Simulation summary

MoSe2F (R-3m) by HSE06 (remark: doubtful: the cell's symmetry or starting geometry may have kept it from a lower structure) => density of states N(E) averaged over approximately EF ± 0.4 eV 0.425 states/eV per atom
Co2CuPtNi2Si6 (Pm), superlattice with 1/1 periodicity by LDA => density of states N(E) averaged over approximately EF ± 0.4 eV 0.461 states/eV per atom
Au4CuIn (Cmmm) by WC => density of states N(E) averaged over approximately EF ± 0.4 eV 0.295 states/eV per atom
ZrSnS2TeSe (Pm), superlattice with 1/1 periodicity by HSE06+D3(BJ) => density of states N(E) averaged over approximately EF ± 0.4 eV 0.143 states/eV per atom
TaNbMn2Ni4 (P4/mmm), superlattice with 1/1 periodicity by MS-B86bl => density of states N(E) averaged over approximately EF ± 0.4 eV 0.653 states/eV per atom, near-EF spin polarization -39.53 %, maximum atom-resolved spin moment 2.654 μ_B
RuBC (P21/m), superlattice with 2/2 periodicity by r²SCAN => density of states N(E) averaged over approximately EF ± 0.4 eV 0.398 states/eV per atom
TiS (P-6m2) by TM => density of states N(E) averaged over approximately EF ± 0.4 eV 0.283 states/eV per atom
Nd2InAl (P4/mmm) by LDA => density of states N(E) averaged over approximately EF ± 0.4 eV 4.366 states/eV per atom, near-EF spin polarization 82.71 %, maximum atom-resolved spin moment 3.333 μ_B